First-principles data

When NH2N* → NHN* + H* on Mo(321) is calculated with harmonic transition-state theory on optB88-vdW//rev-vdW-DF2 (remark: the same calculation in rev-vdW-DF2 missed its lab check on barriers), the log10(kf/s⁻¹) at 200 °C is 3.6, the log10(kf/s⁻¹) at 300 °C is 5.3, the log10(kf/s⁻¹) at 400 °C is 6.5 and the log10 of the reverse reaction rate per site in s⁻¹ at unit coverages and 300 °C is -1.6.
When the reaction Ru(dmpd)* → Ru* + dmpd* on Ru(10-15) (dmpd: 2,4-dimethylpentadienyl) is calculated with harmonic transition-state theory on optB88-vdW//rev-vdW-DF2 (remark: the same calculation in rev-vdW-DF2 missed its lab check on barriers; an earlier saddle may be higher), the log10(kf/s⁻¹) at 200 °C is 9.9, the log10(kf/s⁻¹) at 300 °C is 10.4, the log10(kf/s⁻¹) at 400 °C is 10.7 and the log10 of the reverse reaction rate per site in s⁻¹ at unit coverages and 300 °C is 8.2.
When the elementary step cyclo[C(CHCH2)CHCHCHCH]* + O* -> cyclo[C(CHCH)CHCHCHCH]* + OH* on the Ir(111) surface is calculated with harmonic transition-state theory on RPBE//rev-vdW-DF2, the log10 of the forward reaction rate per site in s⁻¹ at unit coverages and 200 °C is -2.2, the log10 of the forward reaction rate per site in s⁻¹ at unit coverages and 300 °C is 0.5, the log10 of the forward reaction rate per site in s⁻¹ at unit coverages and 400 °C is 2.4 and the log10 of the reverse reaction rate per site in s⁻¹ at unit coverages and 300 °C is 2.8.
We ran harmonic transition-state theory on r2SCAN+rVV10//rev-vdW-DF2 on *RhCl(PF3)2 → *Rh(PF3)2 + *Cl on Rh(111) predosed with chlorine to 2.5 atoms nm⁻² (A = 1.57 nm²) (remark: the same calculation in rev-vdW-DF2 missed its lab check on clean surfaces' barriers; it may split as it lands; the slab's lower magnetic state isn't used; may be too fast, as any rise to the separated fragments isn't counted) and found that its log10(kf/s⁻¹) at 200 °C is 11.9, its log10(kf/s⁻¹) at 300 °C is 12.1 and its log10(kf/s⁻¹) at 400 °C is 12.2.
We ran harmonic transition-state theory on r2SCAN+rVV10//rev-vdW-DF2 on bond scission in SiF3CH3* yielding SiF2CH3* + F* on hexagonal MoSi2(10-11) terminated by Si atoms (remark: the same calculation in rev-vdW-DF2 missed its lab check on barriers) and found that its log10(kf/s⁻¹) at 200 °C is -0.5, its log10(kf/s⁻¹) at 300 °C is 1.6, its log10(kf/s⁻¹) at 400 °C is 3.0, its log10 of the reverse reaction rate per site in s⁻¹ at unit coverages and 300 °C is 2.2 and its log10 of the reactive uptake coefficient per gas-surface collision at T = 300 °C is -11.2.